| Formula | Space group | Case | Method | Remark | Formation energy from the elements [eV atom⁻¹] |
|---|---|---|---|---|---|
| C6H14Cl4CoN2 | No. 14 | - | DFT-LDA | doubtful: it includes the strain energy of another functional's geometry | -0.48 |
| Cd1 Ge1 P1 Sb1 | No. 7 | P1 chemical order, 50% hetero-pairs | MACE-MPA-0+D3(BJ) (machine-learned potential) | - | 0.06 |
| Ga3 Ir4 Zn1 | No. 166 | - | GGA-PBEsol | - | -0.40 |
| As4 Ge1 Pb1 Zn2 | No. 121 | - | MACE-MPA-0 (machine-learned potential) | - | -0.08 |